First-principles data

When the Mo(N(CH3)2)3(SiH3) + SiH3N(CH3)2 product channel of the gas-phase Mo(N(CH3)2)4 + Si2H6 reaction is calculated with ωB97X-D3(BJ), the first reactant's reacting Mo–N bond length is 1.93 Å, the Mayer bond index for the Mo-N bond that reacts in the first reactant is 0.96, the q_Hirshfeld(Mo) in the first reactant is 0.64 e, the r_Si–Si (reacting bond, reactant 2) is 2.33 Å, the bond order (Mayer) of the second reactant's Si-Si bond involved in the reaction is 0.95 and the q(Si) (Hirshfeld, reacting atom of reactant 2) is 0.2 e.
When the gas-phase ligand exchange Mo(N(CH3)2)4 + AlCl3 → Mo(N(CH3)2)3Cl + Al(N(CH3)2)Cl2 is calculated with ωB97X-D3(BJ), the first reactant's reacting Mo–N bond length is 1.93 Å, the Mayer bond index for the Mo-N bond that reacts in the first reactant is 0.96, the q_Hirshfeld(Mo) in the first reactant is 0.64 e, the second reactant's reacting Al–Cl bond length is 2.07 Å, the Mayer bond order of the second reactant's reacting aluminum–chlorine bond is 1.27 and the Hirshfeld atomic charge q(Al) in the second reactant is 0.54 e.